Simulation summary

orthorhombic Nb-Pt compound NbPt2 (Immm) / DFT (r2SCAN) / density of states within about 0.4 eV of the Fermi level: 0.527 states/eV per atom
CdClI, 2D form / DFT (r2SCAN) / ionization energy: 6.77 eV
monoclinic Ga3Al3P5As (P2), neutral gallium-on-phosphorus antisite defect (Ga_P) (site 1 of 3), 24 atoms/cell / HLE17 / computed widest gap near the Fermi level: 0.815 eV / computed gap between filled and empty levels: 0.000 eV
hexagonal Ba-Ga-Sn compound Ba5Ga5Sn (P-6m2), hafnium substitutional on barium (Hf_Ba) (14-fold site), 1/15 substitution / r2SCAN+SOC / density of states within about 0.4 eV of the Fermi level: 0.362 states/eV per atom